DFT results

When a Si_P center in zincblende gallium(III) phosphide [F-43m, #216] (net charge -1 e) is calculated with r²SCAN, the mean Bader charge on 4 Ga atoms at 2.3 Å from the defect centre is 0.56 e and the mean Bader charge on 11 P atoms at 3.9 Å from the defect centre is -0.80 e.
When a surface Ga atom (bonded to 3 O, and to Cl of the adsorbate; 0.1 Å below the adsorbate-free surface's top heavy atom; Ga-O 1.76 to 1.87 Å, Ga-adsorbate Cl 2.41 Å; one of 2 alike) beside reacted SiHCl3 (split into Cl2HSi (on Ga and O) and Cl (on Ga)) on clean (010) surface of β-Ga2O3 (surface coverage 0.73 nm⁻²) is calculated with r²SCAN on r²SCAN+rVV10 geometries (remark: the surface is metastable, as it has a lower form; other products may be lower), the Bader charge on Ga in the ground state is 1.82 e, the Bader charge on Ga in the core-hole state, including the charge of the hole is 2.18 e and the spread of initial-state Ga 2p3/2 binding-energy shifts over like sites (maximum minus minimum) is 0.28 eV.
We ran r²SCAN on As on Ga's site next to Se on As's site in zinc-blende GaAs [F-43m] (charge +1, atom: Ga with 3 As at 2.42 to 2.45 Å and 1 Se at 2.46 Å, 2.5 Å from the defect) and found that its ground-state Bader charge of Ga is 0.73 e and its Bader charge difference Δq of Ga (defective minus pristine crystal) is 0.06 e.
We ran r²SCAN+rVV10 on one Ga atom on free-standing monolayer 1H-MoTe2 with O in place of one Te of the upper face (where it lands from above) and found that its electrons lost by Ga according to Bader charge analysis is 0.66 e, its m_Hirshfeld(Ga) is 0.01 μ_B, its total spin magnetic moment is 1 μ_B and its shortest Ga–O interatomic distance is 1.99 Å.